DFT results

| crystal | space group | case | method | remark | Seebeck coefficient at 600 K and a carrier concentration of 1e+18 cm⁻³ [μV/K] | Seebeck coefficient at 600 K and a carrier concentration of 1e+19 cm⁻³ [μV/K] | Seebeck coefficient at 600 K and a carrier concentration of 1e+20 cm⁻³ [μV/K] | Seebeck coefficient at 600 K and a carrier concentration of 1e+21 cm⁻³ [μV/K] |
|---|---|---|---|---|---|---|---|---|
| Bi6SeO12 | R-3 | electrons | r2SCAN with spin–orbit coupling | - | -662 | -464 | -266 | -80 |
| CdC6O4Cl2·3H2O | C2/c | electrons | HSE06 with spin–orbit coupling | - | -724 | -525 | -326 | -124 |
| In2Te2S | #12 | hole transport | HSE06 with spin–orbit coupling | - | 576 | 379 | 194 | 68 |
| KLiYF5 | #14 | hole transport | HSE06 with spin–orbit coupling | The holes are so heavy that they may hop rather than move in bands, which the calculation assumes | 827 | 628 | 430 | 230 |